Simulation summary

Compound	Case	Method	Remark	Pt 4f7/2 binding energy (referenced to the Fermi level, calibrated to one measured line) [eV]	E_B(Pt 4f7/2) − E_B(substrate Pt 4f7/2) [eV]
pristine Pt(111)	surface Pt atom (bonded to 9 Pt, and to W of the adsorbate; 0.1 Å above the adsorbate-free surface's top heavy atom; Pt-Pt 2.71 to 2.93 Å, Pt-adsorbate W 2.65 Å; one of 2 alike) beside the adsorbed product of the step W(CO)5* → W(CO)4* + CO* (earlier: W(CO)6 dissociates at its bond to CO), areal coverage of 0.94 per square nanometer	PBEsol ΔSCF on r²SCAN+rVV10 geometries	its lab check passed, but had no case like this; the program warned about the relaxation's electronic state; the product may have lower forms	71.27	0.21